Computed values

When GeSi2N4 (P2_1/m) ((001) biaxial strain, ε = +1.6%) is calculated with DFT-PBE, the d_max from N to its first coordination shell is 1.877 Å and the out-of-plane strain ε_⊥ for the (001) orientation is -1.153 %. When Ba3Sn2 (P4_32_12) (uniaxial [001] strain of -1%) is calculated with PBE+D3(BJ), the orientationally averaged effective hole mass (harmonic average) is 0.780 mₑ.